First-principles data

crystal  symmetry  theory  CBM effective mass [m0]
C21H14N2O2  P-1  r²SCAN+rVV10  5.40